DFT-PBEsol predicts that the band of the symmetric N-H stretch of NH2 bonded to Si (2 modes per cell) at the reacting site after the step N-H* + HfCl4 → N-HfCl3* + HCl on NH2-terminated α-cristobalite SiO2(101) (4.9 NH2/nm²) (cell area 1.6 nm²) (remark: such values missed their lab check in r2SCAN+rVV10; one of several forms of this termination; the product may have lower forms) has an intensity-weighted ⟨ν̃_harm⟩ of 3389 cm-1.

RPBE at r²SCAN's lattice predicts that a complex of the H interstitial and a substitutional O impurity at the C site (H_{i}–O_{C}) in zinc blende CSi (3C polytype, charge +1, C2v symmetry, local vibrational mode: the 3rd highest of 3) (remark: may lie within the host's longitudinal optical band) has a harmonic frequency calculated in the 90-atom host supercell with one k-point of 1022 cm-1.

PBEsol at r²SCAN's lattice predicts that Ca on La's site next to interstitial H in rhombohedral LaAlO3 (space group R-3c) (charge 0, C1 symmetry, local vibrational mode: the 3rd highest of 3, a bend or wag of H across its bond to O) has a vibrational frequency in the harmonic approximation of 1009 cm-1.

rev-vdW-DF2 gives the band of the bend of CH bonded to two C and Ir (mixed with the C-C stretch of CH bonded to two C and Ir; the 4th highest in wavenumber of 5 such; 4 modes per cell) at the reacting site after the step RuCp2 → Ru(C5H5)* + C5H5* on bare Ir(111) (1.0 nm² cell) (remark: such values missed their lab check in r2SCAN+rVV10; the product may have lower forms) an intensity-weighted ⟨ν̃_harm⟩ of 913 cm-1.